DFT results

Task: estimate the HSE06 hybrid DFT result for Rb3NaCo2Br8 in P-3m1.
Answer: sizes of the largest moments within atomic spheres (Co) 2.59 μB